{"compound": "monoclinic HfO2", "system": "Ni_Hf, N↑ − N↓ equivalent to 2 μB at q = +2 and 1 μB at q = +1", "method": "HISS", "remark": "the same atoms are lower as another defect; such values missed their lab check", "vertical emission energy if radiative (electron capture at charge +2) [eV]": 4.41}